Task: estimate the r²SCAN result for PbCd3Se3Te (space group Pmm2) (-1.5% biaxial strain in the (010) plane).
Answer: lowest optical phonon frequency at Γ (imaginary shown as negative) 20.44 cm-1, relative permittivity ε_r (electronic contribution, averaged over directions) 6.822 and static refractive index n(0) averaged over directions 2.612

Q: What does r²SCAN+D3(BJ) give for trigonal zirconium tin platinum sulfide (Zr2Sn2PtS10) (space group No. 164) (at p = 1.5 GPa)?
A: The lowest optical phonon frequency at Γ (imaginary shown as negative) is 19.51 cm-1.

Q: What does PET-OMat-S (machine-learned potential) give for rhombohedral InGeTe2 (space group No. 166) (uniaxially strained by -1% along [1-100])?
A: The lowest optical phonon frequency at Γ (imaginary shown as negative) is 50.22 cm-1.

Task: estimate the HSE result for Nb2N (space group R-3m).
Answer: lowest optical phonon frequency at Γ (imaginary shown as negative) 151.7 cm-1